Calculated properties

Li2TbTl in Fm-3m, temperature: 300
functional: scattering in proportion to the density of states in r2SCAN with spin-orbit coupling
Seebeck coefficient S at room temperature and zero doping for a scattering rate proportional to the density of states: 11 μV/K

BiAgTe2 in #166, temperature: 300
functional: scattering in proportion to the density of states in r2SCAN with spin-orbit coupling
Seebeck coefficient S at room temperature and zero doping for a scattering rate proportional to the density of states: -56 μV/K

SnTb3LiTe3 in #221, temperature: 300
functional: scattering in proportion to the density of states in r2SCAN with spin-orbit coupling
Seebeck coefficient S at room temperature and zero doping for a scattering rate proportional to the density of states: -26 μV/K

Y2SiCl2 in #164, temperature: 300, bands: hse06
functional: Boltzmann transport with scattering in proportion to the density of states (r2SCAN's bands fitted to HSE06's, with spin-orbit coupling)
Seebeck coefficient S at room temperature and zero doping for a scattering rate proportional to the density of states: -469 μV/K

Hg3Te2S in Imm2, temperature: 300
functional: scattering in proportion to the density of states in r2SCAN with spin-orbit coupling
Seebeck coefficient S at room temperature and zero doping for a scattering rate proportional to the density of states: -168 μV/K